At the transition-state theory on HSE06-D3(BJ)//r²SCAN+rVV10 (no better than guessing on published processes) level, the initial uptake of TiBr4 with no inhibitor on Si(100)-(2×1):H with one H per dimer atom versus amorphous SiO2 with 4.1 OH nm⁻² (precursor at 10 Pa) (remark: r2SCAN+rVV10 missed its lab check on sticking probabilities; first steps on ideal surfaces, not a film's selectivity; one patch of a glass that a learned potential made; the limits are for a further step that takes 1 s or no time; the reference surface relaxed to a lower form; the slab has a lower form; this approach missed its lab check on selectivity; uptake on SiO2 is rough) shows a lower bound on log10 of the uptake rate on hydrogen-terminated silicon relative to SiO2 at 250 °C of -11.3, a lower bound on log10 of the uptake rate on hydrogen-terminated silicon relative to SiO2 at 400 °C of -8.7, a lower bound on log10 of the uptake rate on hydrogen-terminated silicon relative to SiO2 at 550 °C of -7.0, an upper limit of the log10 uptake rate ratio, H-terminated Si vs. SiO2, at 250 °C of -6.3, an upper limit of the log10 uptake rate ratio, H-terminated Si vs. SiO2, at 400 °C of -4.8 and an upper limit of the log10 uptake rate ratio, H-terminated Si vs. SiO2, at 550 °C of -3.9.